We ran transition-state theory on r2SCAN+rVV10 on the reaction Ga-O + CH3OH → Ga-OCH3 + H-O of one molecule with one Ga-O bond in glassy InGaZnO4 (for one 1.91 Å Ga–O bond chosen for a low-energy transition state, attacked Ga bonded to 5 O, leaving O bonded to 2 Ga and 1 In at 104° and 105° to that bond) (remark: not checked against measurements; a learned potential made the glass; other bonds change too; the search is unsure in glasses with a metal; rough, as the saddle's unstable mode wasn't resolved; no tunnelling or back reaction) and found that its log10 per-bond rate (s⁻¹, equilibrated with 1 bar of gas, 400 °C) is -1.7 and its log10 per-bond rate (s⁻¹, equilibrated with 1 bar of gas, 900 °C) is 0.3.
When a capacitor at V = 0 (film: wurtzite ZnO (0001), both electrodes: ZrN (111) with Zr termination) (single-domain film of 8 cation layers, rocksalt ZrN strained to the film lattice) is calculated with RPBE on r2SCAN+rVV10 geometries (remark: the same calculation in HSE06 missed its lab check; an interface reacted; sensitive to the k-mesh; a band edge is near the Fermi level in r2SCAN+rVV10, so carriers may spill into the film), the electron Schottky barrier height with polarization pointing away from the interface is -0.24 eV, the n-type Schottky barrier with polarisation pointing towards the interface is -0.28 eV, the hole Schottky barrier height with polarization pointing away from the interface is 1.16 eV and the hole Schottky barrier height with polarization pointing toward the interface is 1.19 eV.
When potassium at the magnesium position (K_Mg) in Mg1 O2 Zn1 (space group Pmc2_1, #26) (ordered alloy) is calculated with HSE06, the shortest K–O separation, defect charge +1 is 2.37 Å, the displacement of K from the lattice site in charge state +1 is 0.18 Å, the shortest K–O separation, defect charge 0 is 2.39 Å, the displacement of K from the lattice site in charge state 0 is 0.19 Å, the shortest K–O separation, defect charge -1 is 2.40 Å and the displacement of K from the lattice site in charge state -1 is 0.17 Å.
We ran r2SCAN+rVV10 on a van der Waals heterostructure of monolayer HfSe2 on polar monolayer Al2Se3 (α-In2Se3 structure) (1×1/1×1 stacking, polar layer strained to match, polarization pointing toward HfSe2 on its tetrahedral side) (remark: not checked against measurements; rough, as the gap is nearly or fully closed) and found that its E_VBM(HfSe2) − E_VBM(polar layer) is -0.909 eV, its valence band maximum of HfSe2 relative to the vacuum level below the polar layer is -7.764 eV, its CBM offset ΔE_CBM of HfSe2 referenced to the polar layer is -1.961 eV and its conduction band minimum of HfSe2 relative to the vacuum level below the polar layer is -6.831 eV.
When an unsupported (101) film with a thickness of 1.66 nm, made of Ir1 Si1 (space group Pnma, #62) (24 atomic layers thick, terminated on each side by Ir 0.21 Å above the next Si plane before relaxation, current in the [010] direction at 300 K) is calculated with PBEsol + non-self-consistent spin-orbit coupling on rescaled r2SCAN geometries (remark: not checked against measurements; functionals differ widely on its moments), the width-normalized ballistic conductance is 13.9 G₀/nm, the area-specific ballistic conductance G_bal/A is 0.651 ×10¹⁵ S/m², the ballistic conductance per unit area relative to bulk is 0.957 and the conductivity ratio σ/σ_bulk assuming equal, constant relaxation times is 0.689.
We ran r2SCAN ΔSCF on r2SCAN+rVV10 geometries on a C atom (bonded to 3 H and N; one of 8 alike) of intact adsorbed Ti(NMe2)4 on clean (100) surface of germanium with p(2×2) ordering of buckled dimers (adsorbate coverage of 0.78 per nm²) (remark: not checked against measurements) and found that its C 1s core-level shift vs. C bonded to 3 H and N in gas-phase Ti(NMe2)4, averaged over 8 such atoms is -0.10 eV, its initial-state part of the C 1s shift (relative to C bonded to 3 H and N in gaseous Ti(NMe2)4, a mean over 8 such atoms) is 1.46 eV and its final-state (screening) part of the C 1s shift (relative to C bonded to 3 H and N in gaseous Ti(NMe2)4, a mean over 8 such atoms) is -1.56 eV.
When the zirconium-germanium pair (Zr_Al–Ge_Al) in 2H-AlN (charge -1, spin 1/2, about Cs symmetry, nucleus: Ge with 3 N at 1.98 to 2.00 Å and 1 Zr at 2.60 Å, part of the defect, 2.6 Å from the atom with the most spin) is calculated with HSE06, the ⁷³Ge quadrupolar coupling constant is 68.5 MHz, the asymmetry of the EFG tensor is 0.35, the net unpaired spin inside the atomic Voronoi polyhedron is 0.129 electrons, the net s-electron spin within the atom's projector augmented-wave sphere is -0.017 electrons, the spin-up minus spin-down p occupation in the atom's PAW sphere is 0.026 electrons and the d-orbital spin population in the atom's PAW sphere is 0.018 electrons.
We ran r2SCAN on an O atom (bonded to 1 Ga and 3 Zn; 2.67 Å from the defect) at an O vacancy (charge 0; the missing O was bonded to 4 Zn; nearest metals Zn at 1.6 Å, Zn at 1.8 Å, Zn at 1.8 Å, Zn at 2.9 Å and Zn at 3.1 Å) in amorphous multicomponent oxide with In, Ga and Zn cations in a mole ratio of 1:3:6 (remark: not checked against measurements; a learned potential made the glass; with the core hole its sign may differ) and found that its ΔE_B(O 1s, initial state) with respect to the pristine-film O average is 0.52 eV and its initial-state O 1s core-level binding energy shift relative to the same atom in the defect-free structure is 0.25 eV.
We ran rev-vdW-DF2 on an ordered monolayer of the phosphonic acid C6H7O3P (R-PO(OH)2 → RPO3H* + ½ H2, R = phenyl) on pristine (110) facet of Cu (coverage 3.19 molecules nm⁻², 2 per surface cell) (remark: not checked against measurements; a thicker slab binds a little more weakly) and found that its reaction energy per molecule relative to the uncoated surface and gas-phase molecules (negative = favorable) is -2.12 eV and its monolayer formation energy per unit area from the uncoated surface and the gas (negative if favourable) is -6.8 eV/nm².
When the reaction Co* + 2 Cl* + CH3CN(g) → CoCl2(CH3CN)(g) at the added Co atom (originally bonded to 4 Cl) on CoCl2(10-14) slab with one more CoCl2 unit (1.49 nm² supercell) is calculated with rev-vdW-DF2//r2SCAN+rVV10 (remark: not checked against measurements), the ΔE_overall per atom removed is 0.29 eV.
When the band of the N-H stretch of NH bonded to Hf and Si (one mode per cell) at the reacting site after the step N-H* + Hf(NEtMe)4 → N-Hf(NEtMe)3* + HNEtMe on Si(100)-2×1 saturated with one NH2 and one H per dimer (NH2 groups aligned on one side of the row) (1.2 nm² surface cell) is calculated with rev-vdW-DF2 (remark: not checked against measurements; the product may have lower forms), the IR intensity per cell with the field normal to the surface is 0.0 km/mol.
We ran RPBE on a single Ru adatom on one layer of pseudomorphic Ru on W(110) (remark: not checked against measurements; a lower route may have been missed; it may sink or react before it hops; the clean slab's structure differs between functionals; the added element's arrangement is assumed) and found that its E_d (hopping, second easiest direction) is 1.120 eV and its barrier for replacement of a surface-layer atom by the adatom (exchange process) is 0.292 eV.
We ran HSE06 on r2SCAN geometries on beryllium on the silicon sublattice at the C-core 90° Shockley partial dislocation in C1 Si1 (space group F-43m, #216) (Burgers vector 1/6⟨112⟩, line along ⟨110⟩, glide plane (111), core structure: glide set, with the double-period reconstruction, one defect per 12.3 Å of line) (remark: not checked against measurements) and found that its most stable charge state at the dislocation core with the Fermi level at mid-gap is 0.00 e, its ground-state charge of the defect in bulk material away from the dislocation, E_F at the middle of the band gap is -1 e, its core-site defect level (0/-1) above bulk E_v is 1.19 eV, its core-site defect level (-1/-2) above bulk E_v is 2.06 eV, its (0/-1) transition level above the bulk valence band maximum for the defect in bulk material is 0.25 eV and its (-1/-2) transition level above the bulk valence band maximum for the defect in bulk material is 1.24 eV.
We ran HSE06 on interstitial Ta in MgAl2O4 spinel (space group Fd-3m) (with the pure elements as reservoirs) (remark: a lower state may be missing; a hybrid suits this metal reservoir poorly; not checked against measurements) and found that its defect formation energy E^f for a mid-gap Fermi level is 6.25 eV, its q minimizing the formation energy E_f(q) at E_F = E_g/2 above the VBM is 4 e, its energy of formation for net charge +4 with the electron chemical potential at the VBM is -8.12 eV, its energy of formation for net charge +3 with the electron chemical potential at the VBM is -4.52 eV, its energy of formation for net charge +2 with the electron chemical potential at the VBM is 0.32 eV and its energy of formation for net charge +1 with the electron chemical potential at the VBM is 5.99 eV.
When Ta impurity in Hf (space group P6_3/mmc, #194) is calculated with r2SCAN (remark: this method missed its lab check on differences between solutes), the equilibrium activation enthalpy of vacancy-assisted diffusion, with its most stable site as the zero of energy is 3.53 eV.
When gaseous BBr3(NHMe2) (name: tribromo(dimethylamine)boron) is calculated with binary-encounter-Bethe (BEB) theory on Hartree-Fock orbitals with an ωB97M-V threshold (remark: not checked against measurements), the total ionisation cross section σ_ion for 70 eV electrons is 21.3 Å², the total ionisation cross section σ_ion for 100 eV electrons is 20.2 Å², the total ionisation cross section σ_ion for 200 eV electrons is 15.5 Å², the total ionisation cross section σ_ion for 500 eV electrons is 8.85 Å² and the total ionisation cross section σ_ion for 1000 eV electrons is 5.30 Å².
We ran r2SCAN on AlAs (F-43m) with Te on 6.25% of the As sites (1.4×10²¹ cm⁻³) (periodic array of neutral dopants, at the undoped r2SCAN lattice, no spin-orbit coupling) (remark: not checked against measurements) and found that its dopant-induced shift of the lowest CBM sublevel is -0.287 eV, its CB-edge spectral weight in the lowest split level is 33 %, its shift of the second-lowest split CBM level upon doping is 0.013 eV and its spectral weight carried by the second-lowest level arising from the conduction-band-edge splitting is 67 %.
When the recoil ejection of F from the surface of (001)-oriented fluorinated monoclinic HfO2 with 7.6 bridging F per nm², then modified by 5.7 exchanges per nm² of O for 2 F (T = 0 K, cell area A = 1.06 nm², E_recoil = 16.62 eV, outward and ⊥ surface, F bound to 3 substrate Hf atoms, height −2.37 Å relative to the topmost atom, single trajectory) is calculated with r2SCAN molecular dynamics, the local magnetic moment in the atomic spheres of the F at 44.93 fs is 0.36 μ_B, the local magnetic moment in the atomic spheres of the F at 55.16 fs is 0.42 μ_B and the local magnetic moment in the atomic spheres of the F at 67.64 fs is 0.43 μ_B.
We ran TASK on N_O with an additional H near the a-SiO2/a-InGaZnO4 interface, model 2 (at a depth of 6.4 Å in amorphous InGaZnO4 from interface 1) (remark: one site in one model; the glass itself may hold the carrier; includes a wider rearrangement of the stack; an unsure charge correction; its depth differs with its charge; the same calculation in HSE06 missed its lab check) and found that its Fermi level above the amorphous InGaZnO4 VBM at which charge states +5 and 0 have equal formation energy is 0.65 eV.
We ran r2SCAN on dissolved Hf in Re (space group P63/mmc) (remark: this method missed its lab check on differences between solutes) and found that its equilibrium activation enthalpy of vacancy-assisted diffusion, with its most stable site as the zero of energy is 4.39 eV.
We ran HISS on an O vacancy near the interface of amorphous Al2O3 on amorphous SiO2 (2.6 Å into the amorphous Al2O3 from interface 1) (remark: one site in one model; a metastable level in HSE06; the glass itself may hold the carrier; includes a wider rearrangement of the stack; the same calculation in HSE06 missed its lab check) and found that its Fermi level above the amorphous Al2O3 VBM at which charge states 0 and -1 have equal formation energy is 6.35 eV.
When the nitrogen-magnesium pair (N_O–Mg_Al) in α-Al2O3 (charge 0, spin 1, about C1 symmetry, nucleus: Al with 5 O at 1.84 to 1.97 Å and 1 N at 1.91 Å, 1.91 Å from the atom with the most spin) is calculated with r2SCAN on HSE06 geometries, the aluminum-27 nuclear quadrupole coupling eQV_zz/h is -4.30 MHz and the net unpaired spin inside the atomic Voronoi polyhedron is -0.007 electrons.
When the reaction Fe* + 3 F* → Fe vacancy + FeF3(g) at a top Fe atom (originally bonded to 5 F) on fivefold-coordinated site on FeF3(01-12) (1.33 nm² supercell) is calculated with ωB97M-V//r2SCAN+rVV10 (remark: not checked against measurements), the etch product desorption energy is 4.93 eV.
We ran r2SCAN molecular dynamics on one impact of a neutral 25 eV Ar atom on initially bare TiN(100), after 11.2 exchanges per nm² of N for 2 O (incident along the normal, on a line that passes 1.72 Å from O 0.4 Å above the top and 1.61 Å from O 0.2 Å above the top, slab at 0 K, at the moment of the greatest force on the projectile) (remark: one trajectory, not a mean) and found that its F_projectile is 38.8 eV/Å, its projectile–nearest Ti distance is 1.63 Å, its instantaneous penetration depth of the projectile from the topmost host atom (negative above it) is -0.75 Å and its kinetic energy of the projectile is 6.94 eV.